Simulation summary

Calculations on a surface Al atom (bonded to 4 O; 2.4 Å below the adsorbate-free surface's top heavy atom) beside reacted SiCl4 (split into Cl2Si (on O) and 2 × Cl (on Al)) on bare amorphous Al2O3 substrate (coverage 0.90 per nm²) with r2SCAN+rVV10 (remark: one small patch, and a learned potential made the glass; other products may be lower) yield a shortest bond length Al-O of 1.74 Å and a longest bond length Al-O of 1.81 Å.

Calculations on In-doped wurtzite Al0.75Sc0.25N with In on 16.7% of cation sites (stress-free, one quasi-random Al28Sc12In8N48 cell) with r2SCAN+rVV10 yield an effective coordination number of N of 3.7 and a mean bond length of N of 1.962 Å.

With HSE06 on r2SCAN geometries, we obtain for a Zn atom (neighbours O at 1.96, 1.99, 1.99 and 2.00 Å; nearest metal Zn at 2.72 Å; 4.19 Å from the defect) at an O vacancy holding one H (charge 0; as H on metal; the missing O was bonded to 1 Ga and 3 Zn; nearest metals Zn at 1.7 Å, Zn at 1.9 Å, Zn at 2.3 Å, Ga at 2.7 Å and Zn at 3.3 Å) in amorphous Ga-Zn-O with Ga:Zn = 1:2 (remark: a learned potential made the glass; this form is never the stable one in HSE06) a net s spin on the atom (in its PAW sphere) of 0.005 electrons, a net p spin on the atom (in its PAW sphere) of 0.004 electrons and a net d spin on the atom (in its PAW sphere) of 0.001 electrons.

Calculations on SiCl4 adsorbed on α-quartz SiO2(0001) with 9.7 geminal silanols per nm² (coverage 0.70 per nm², intact) with ωB97M-V//r2SCAN+rVV10 (remark: the same calculation in r2SCAN+rVV10 missed its lab check) yield an adsorption energy (negative if bound) of -0.40 eV.

Calculations on a Zn atom (bonded to 5 O; 3.66 Å from the defect) at an O vacancy holding two H (charge 0; as two H on metals; the missing O was bonded to 2 In, 1 Ga and 1 Zn; nearest metals Zn at 1.9 Å, In at 2.2 Å, Ga at 2.3 Å, In at 2.6 Å and Zn at 3.1 Å) in amorphous In-Ga-Zn oxide (In:Ga:Zn = 2:1:2) with LAK on r2SCAN geometries (remark: such values missed their lab check; a learned potential made the glass; includes a lasting rearrangement of the glass) yield a quadrupole coupling C_Q of ⁶⁷Zn of 20.9 MHz.

With PBEsol ΔSCF on HSE06 geometries, we obtain for a Zr atom (bonded to 5 O at 2.05 to 2.42 Å; 2.4 Å from the defect's centre; 2.0 Å into the amorphous ZrO2 from the interface) at an O vacancy (charge +1; spin moment 1 μB; 3.1 Å into the amorphous ZrO2 from the interface) in a stack of a-ZrO2 on a-Al2O3 (remark: atoms' shifts narrowly missed their lab check; one small model of the interface; includes a wider rearrangement of the stack) an initial-state part of the Zr 3d shift (relative to the mean line inside the amorphous ZrO2 without the defect) of -0.05 eV and a final-state (screening) part of the Zr 3d shift (relative to the mean line inside the amorphous ZrO2 without the defect) of -0.36 eV.

With r2SCAN-D4/SMD//B3LYP-D4, we obtain for the process H2O + Sn(OH)3(OSi(OH)3) → Si(OH)4 + Sn(OH)4 in the aqueous phase (undissociated molecules at 1 mol/L in pure water, no explicit solvent) (remark: checked against only a few measurements) a Gibbs energy of reaction at 25 °C of -7.1 kJ/mol.

With LAK with a full core hole on r2SCAN geometries, we obtain for an O atom (neighbours Ga at 1.89 Å (which has 5 O), In at 2.16 Å (5 O), In at 2.22 Å (6 O), In at 2.25 Å (5 O); 3.89 Å from the defect) at an O vacancy (charge +2; the missing O was bonded to 1 In and 2 Ga; nearest metals Ga at 2.1 Å, In at 2.3 Å, Ga at 2.8 Å, In at 3.4 Å and Ga at 3.4 Å) in amorphous In-Ga oxide (In:Ga = 3:1) (1 eV broadening, energy scale calibrated to ZnO's measured peak) (remark: such values missed their lab check; a learned potential made the glass; includes a lasting rearrangement of the glass) an onset of the O K-edge absorption (where the cross-section reaches 0.25 Mb) of 531.80 eV, a centroid of the O K-edge absorption (over 528 to 548 eV) of 538.53 eV, a peak energy of the O K-edge absorption (1st of 3 peaks) of 534.9 eV, a peak energy of the O K-edge absorption (2nd of 3 peaks) of 536.9 eV and a peak energy of the O K-edge absorption (3rd of 3 peaks) of 538.8 eV.

With r2SCAN-D4//ωB97X-D3(BJ), we obtain for the gas-phase dissociative ionization e⁻ + MoCp2Br2 → MoCp2Br⁺ + Br + 2 e⁻ (remark: not checked against measurements; a ground state's spin is unsure) a thermochemical threshold energy at 0 K of 8.66 eV.

With rev-vdW-DF2, we obtain for the IrAl(110) slab with one Ni atom substituted at the Ir site 2.3 Å below its Al/Ir-terminated surface a height of Ni above the clean surface's top atoms of -2.35 Å, a displacement of Ni from the lattice site of 0.00 Å, a distance from Ni to the nearest Al of 2.51 Å, a distance from Ni to the nearest Ir of 2.96 Å, a Bader charge of Ni of -0.73 e and a largest displacement of a host atom of 0.03 Å.

With r2SCAN+rVV10, we obtain for the band of the antisymmetric N-H stretch of NH2 bonded to two Ru (one mode per cell) at the reacting site after the step NH3 → NH2* + H* (NH3 dissociates at a bond to H) on bare Ru(0001) (1.0 nm² cell) (remark: such values missed their lab check in r2SCAN+rVV10; the product may have lower forms) a harmonic wavenumber of 3493 cm-1, an anharmonic wavenumber (Morse estimate) of 3325 cm-1 and a harmonic wavenumber with D in place of H of 2575 cm-1.

With rev-vdW-DF2//r2SCAN+rVV10, we obtain for the etch step *Nb + *Br → NbBr(g) (the Nb is an adatom, and takes Br from the terrace) on Nb(110) bearing 0.8 terrace Br per nm² (1.23 nm² cell) (remark: not checked against measurements; its electronic state is in doubt; the saddle may be that of another motion) an activation barrier of 0.40 eV and a reverse barrier (from the adsorbed products) of 0.25 eV.